GaInSeTe₂ monolayer of the α-In₂Se₃ structure type, stacked Te-Ga-Se-In-Te upward from the bottom, relative to polar (tetrahedral site at bottom), AbCaB stacking with both metal sites octahedral and the middle anion centred, polar lattice
functional: r2SCAN
remark: not checked against measurements; the gap closes away from the polar form, so it's sensitive to the k-mesh
total energy referenced to the polar state: 865.38 meV per 5-atom cell

AlGaSe₂Te monolayer of the α-In₂Se₃ structure type, stacked Se-Al-Te-Ga-Se upward from the bottom, the polar form is the one with its fourfold metal below, lowest form kept from a search in a 1×1 cell, on the polar form's lattice, space group P3m1
functional: r2SCAN+rVV10
remark: not checked against measurements; rough, as the gap is nearly or fully closed; the gap closes away from the polar form, so it's sensitive to the k-mesh; the polar form is unstable; only roughly relaxed, and may have returned to the polar or another known form
total energy referenced to the polar state: -357.00 meV per 5-atom cell